hafnium carbide HfC (No. 186) / GGA-PBE / theoretical E_gap: 0.79 eV
Co-Pt-Ag-Al compound CoPtAgAl (No. 216) / r²SCAN / theoretical E_gap: 0.00 eV